Calculated properties

crystal & symmetry & method & V/N [A^3/atom] \\
\hline
Pb2SeTe & R-3m & rev-vdW-DF2 & 31.7 \\